Computed values

A surface O atom (bonded to H and Al, and to Hf of the adsorbate; level with the adsorbate-free surface's top heavy atom) beside intact adsorbed Hf(OiPr)4 on a-Al2O3 functionalized with OH at 7.2 groups/nm² (θ = 0.45 nm⁻²) was studied in r2SCAN ΔSCF on r2SCAN+rVV10 geometries (remark: its lab check passed, but had no case like this; one small patch, and a learned potential made the glass; the surface is metastable, as it has a lower form), where its core-level O 1s binding energy (from the vacuum level of the adsorbate-free surface, calibrated to one measured line) equals 537.09 eV, its core-level O 1s binding-energy shift (relative to the substrate's own line) equals 1.06 eV, its initial-state part of the O 1s shift (relative to the substrate's own line) equals 0.43 eV and its final-state (screening) part of the O 1s shift (relative to the substrate's own line) equals 0.63 eV.
Pd migration by the vacancy mechanism in TaB2 (P6/mmm) (on Ta's site, paired with a vacancy of Ta) was studied in PBEsol on r2SCAN geometries (remark: not checked against measurements), where its solute-vacancy binding energy (positive if they attract) equals 0.08 eV.
An Er(Al) center in α-aluminum fluoride was studied in DFT-r2SCAN, where its unpaired electrons outside 4f shells (charge +1) equals 1 and its unpaired electrons outside 4f shells (charge 0) equals 0.0.
A Mo(i) center in cristobalite-like germanium diselenide (I-42d) was studied in DD-RSH-CAM (remark: a lower state may be missing; less sure for a partly filled d or f shell; this method missed its lab check), where its transition level above valence band (+3/+2) equals 0.74 eV, its transition level below conduction band (+3/+2) equals 2.11 eV, its transition level above valence band (+2/+1) equals 1.55 eV, its transition level below conduction band (+2/+1) equals 1.30 eV, its transition level above valence band (+1/-3) equals 1.96 eV and its transition level below conduction band (+1/-3) equals 0.89 eV.
O on Sb's site in zinc-blende GaSb (F-43m) (charge -1, O relaxed off the site, no free-carrier scattering, 1e20 defects/cm³) was studied in PBEsol (partly with r2SCAN force constants) + T-matrix and Boltzmann transport (remark: the same calculation in r2SCAN missed its lab check on dopants that give free carriers; the defect's scattering is probably a little low; from a small supercell, whose images affect the defect strongly; the host's gap nearly or wholly closes in this functional; sensitive to a small gap between the defect's levels), where its lattice thermal conductivity at 300 K (free paths limited by boundaries to 20 nm) equals 2.54 W/(m K), its lattice thermal conductivity at 300 K (free paths limited by boundaries to 100 nm) equals 4.11 W/(m K) and its lattice thermal conductivity at 300 K (free paths limited by boundaries to 1000 nm) equals 6.25 W/(m K).
the deposition of solid W from one WCl6(g) and 2 (CH3)2NNH2(g), releasing 2 CH3NCH2(g), N2(g) and 6 HCl(g) was studied in ωB97M-V with measured sublimation enthalpies (remark: this method missed its lab check), where its reaction enthalpy at 298 K equals -0.21 eV.
An Al(i) center in gallium phosphide (+1 charge state, excluding phonon scattering by free carriers) was studied in r2SCAN + T-matrix and Boltzmann transport (remark: this method missed its lab check on dopants that give free carriers; the defect's scattering is probably a little low; may not be converged in the phonon mesh), where its threshold defect concentration (lowering the lattice thermal conductivity at 300 K by 10%) equals 9.7e+17 cm⁻³ and its threshold defect concentration (lowering the lattice thermal conductivity at 300 K by 50%) equals 2.3e+19 cm⁻³.
Within DFT-r2SCAN, an added N atom (bonded to 3 Ti at 2.08 to 2.26 Å and 2 Hf at 2.09 to 2.25 Å; 1.5 Å outside the electrode's outer plane that the polarization points towards) at N on O's site (1.5 Å outside the electrode's outer plane that the polarization points towards) in a stack of orthorhombic Hf0.5Zr0.5O2 sandwiched between two TiN(111) electrodes with 5.6 extra O/nm² (remark: one small model of the interface; the oxide has a head-to-head domain wall) is found to have a Bader charge of N (ground state) of -1.84 e.
A nearest-neighbor N(O)–N(O) pair in rhombohedral lanthanum aluminate (charge +4, C1 symmetry, local vibrational mode: the only one, mainly a stretch of N-N) was studied in DFT-r2SCAN (remark: its lab check passed, but had no case like this; the structure may be metastable in r2SCAN), where its harmonic wavenumber equals 2247 cm-1 and its harmonic wavenumber (¹⁵N in place of ¹⁴N at both of the defect's N) equals 2171 cm-1.
Within DFT-HSE06, a F(O) center in wurtzite beryllium oxide (total magnetization (μB): 1 for q = -2, 0 for q = -3, metastable minimum for q = -3) (remark: one charge is never the lowest (negative U)) is found to have a mass-weighted displacement ΔQ between the charge states (-2/-3) of 2.84 amu^½ Å and a largest displacement of an atom between the charge states (-2/-3) of 0.45 Å.
Within optB88-vdW//rev-vdW-DF2, the reaction Pt(Cp)* → Pt(cyclo[CCHCHCHCH])* + H* on Pt(111) (remark: the same calculation in rev-vdW-DF2 missed its lab check; the barrier may be too low, as DFT didn't follow the whole path) is found to have an activation barrier from the adsorbed reactant of 0.77 eV.
Within r2SCAN+rVV10, a lone P ad-atom on Ni(100) (remark: not checked against measurements) is found to have an adsorption energy from the free atom (negative if bound) of -5.933 eV.